HSE predicts that TaMo5 (space group Cmmm) has a lowest optical phonon at the zone centre (negative if imaginary) of 163.5 cm⁻¹.

r2SCAN+D3(BJ) predicts that CaMgY4O8 (space group Amm2) has a highest zone-centre vibration of the computed cell of 613.5 cm⁻¹.

r²SCAN predicts that SrRu3Ga2 (space group P6/mmm) (remark: doubtful) has a volume of 17.8 Å³ per atom.

r2SCAN+D3(BJ) predicts that AgBrCl (space group P2/m) has a density of states within about 0.4 eV of the Fermi level of 0.644 states/eV per atom.

TASK predicts that SrNa2SiS3Se (space group Cm) has a calculated band gap of 4.28 eV.

r²SCAN predicts that InGa3N3As (space group Cm) has a lattice constant a of 11.29 Å, a lattice constant b of 3.463 Å, a lattice constant c of 6.104 Å, a density of 6.229 g/cm³, a mean distance to the nearest neighbour of 2.035 Å and a β of the conventional cell of 99.85 °.

GGA-PBEsol gives BaW2Se6 (space group C2/m) a calculated band gap of 0.42 eV.

GGA-PBEsol predicts that MgCd4SSe4 (space group R3m) (remark: doubtful) has a mean electronic relative permittivity of 6.890 and a long-wavelength refractive index (mean over directions) of 2.625.

SevenNet-0 (machine-learned potential) gives MgCd2ZnSO3 (space group Pm) (-0.8% uniaxial strain along [010]) a volume of 16.4 Å³ per atom.

r²SCAN gives ZrMn2O6 (space group P-31m) (remark: not the ground state; doubtful) an electron effective mass of 1.16 electron masses.

r²SCAN gives zinc tin arsenide (space group R3m) a formation energy of -0.22 eV per atom. In experiments on ZnSnAs2 (I-42d), the formation enthalpy is -0.152 eV/atom.

r²SCAN predicts that In2PdNi (space group P4/mmm) (+6.75% shear strain between [001] and [100]) (remark: without LO-TO splitting) has a highest zone-center phonon of 209 cm⁻¹.

LDA gives KGaO2 (space group P63/mmc) a formation energy of -2.03 eV per atom.

PBEsol on HSE06 bands+SOC gives Y2ScInN4 (space group Pmmm) an electron mobility at 300 K (mean over directions) of 320.9 cm²/(V s).

PET-MAD-S 1.6 (machine-learned potential) gives RuPtAl2 (space group P4/mmm) an elastic constant C44 of 122.4 GPa, a Poisson's ratio (Hill average) of 0.257, a longitudinal speed of sound in a polycrystal of 5.687 km/s, a transverse speed of sound in a polycrystal of 3.251 km/s and an elastic Debye temperature of 449.5 K.

GGA-PBEsol gives SrMg4Sc (space group F-43m) (+2.4% uniaxial strain along [110]) a lowest optical phonon at the zone centre (negative if imaginary) of 102.1 cm⁻¹.

PBEsol on HSE06 bands+SOC gives Zn2SeTe (space group R3m) an electron mobility at 300 K (mean over directions) of 764.5 cm²/(V s), an electron mobility at 300 K (in the basal plane) of 748.2 cm²/(V s), an electron mobility at 300 K (along c) of 797.0 cm²/(V s), a hole mobility at 300 K (mean over directions) of 170.8 cm²/(V s), a hole mobility at 300 K (in the basal plane) of 233.1 cm²/(V s) and a hole mobility at 300 K (along c) of 46.02 cm²/(V s).

LDA predicts that Heusler VFe2Si (under 7.5 GPa pressure) has a density of states within about 0.2 eV of the Fermi level of 1.125 states/eV per atom, a mean Fermi velocity of 1.627 10⁵ m/s, a spin polarisation near the Fermi level of 49.90 % and a largest spin moment on one atom of 0.337 μB.

GGA-PBEsol gives Pb2Ge3 (space group Imma) a bulk modulus of 45 GPa.

r2SCAN+rVV10 predicts that BaTiNb2O8 (space group P-3m1) has an electron effective mass of 1.22 electron masses.

r²SCAN gives HgP2 (space group C2/m) a lowest optical phonon at the zone centre (negative if imaginary) of -212.0 cm⁻¹.

r²SCAN predicts that ScCu2 (space group P6/mmm) (keeping the ScZn2 lattice) has a mean distance to the nearest neighbour of 2.643 Å and a mean distance from the Cu site to its 3 nearest neighbours of 2.487 Å.

r2SCAN+D3(BJ)-ATM predicts that AgZn2I5 (space group P1) (under 4.5 GPa pressure) has a volume of 30.0 Å³ per atom.

HSE gives CdHgS2 (space group R3m) a calculated smallest direct gap of 1.019 eV.